Computed values

1. monolayer phosphorene on ZrTe2: r2SCAN+rVV10 unrelaxed work of separation 0.286 J/m², spacing 3.51 Å, work function of the contact 5.01 eV, change of vacuum level on adding the sheet 0.0176 eV
2. interface of SrSnₓTi₁₋ₓO₃ (x = 0.5) with potassium tantalate (substrate: GdScO₃(001)): a dielectric-dependent hybrid+SOC (remark: this method failed a lab check: barrier for electrons) electron barrier from the first layer into the second -1.30 eV
3. In2Se3-oct/germanium selenide vdW heterojunction: r2SCAN+rVV10 with HSE06 band edges (remark: unreliable, as it has next to no gap; this method failed a lab check: barrier for holes) hole barrier from the lower sheet into the upper 1.25 eV
4. Fm-3m Al(100) on I4/mmm Ba3In2O6(001): r2SCAN+rVV10 shortest distance across 1.76 Å, interface dipole 2.00 eV
5. Fm3̄m lead telluride (111)/Fm3̄m sodium sulfide (111) stack: r2SCAN+rVV10 with HSE06 band edges valence offset (film less substrate) 1.36 eV, conduction offset (film less substrate) -1.84 eV
6. I4/mmm Sr₃Ti₂O₇(001) on Pnnm ruthenium diphosphide (101): r2SCAN+rVV10 work of separation 1.13 J/m², shortest distance across 1.64 Å, interface dipole -2.76 eV
7. titanium monosilicide/gallium phosphide (110) Schottky junction: r²SCAN interface energy 1.15 J/m²
8. bilayer NiPS3: r2SCAN+rVV10 normal stiffness 58.2 GPa/nm, shear stiffness 14.1 GPa/nm, gap between the layers' outermost nuclei 3.30 Å